- bcc Mo: DFT-PBE elastic constant C44 102.5 GPa, Poisson's ratio from the Hill-averaged bulk and shear moduli 0.299, longitudinal sound velocity v_l (polycrystalline) 6.424 km/s, shear sound speed (polycrystalline) 3.438 km/s, elastic Debye temperature θ_D 456.0 K [observed: C44 110 GPa (single crystal, 293 K, ultrasonic), Poisson's ratio 0.293 (bcc, 298 K), longitudinal speed of sound 6.47 km/s (bcc, polycrystal), transverse speed of sound 3350 m/s (bcc), Debye temperature 460 K (calorimetric, natural isotopic composition)]
- monoclinic Mo₄S₃Se₄Te in Cm, uniaxial [010] strain of -0.8%: r2SCAN+D3(BJ) mean atomic volume 20.0 Å^3/atom
- MoP in P-6m2: TPSS N(E) within ~0.2 eV of E_F 0.384 states/eV per atom, mean carrier speed at the Fermi energy 6.299 10⁵ m/s
- orthorhombic Y₂V₂AlSb in Amm2: DFT-PBEsol (remark: not the ground state) N(E) within ~0.2 eV of E_F 1.075 states/eV per atom, spin polarisation near the Fermi level -1.92 %, highest spin magnetic moment among all atomic sites 1.163 Bohr magnetons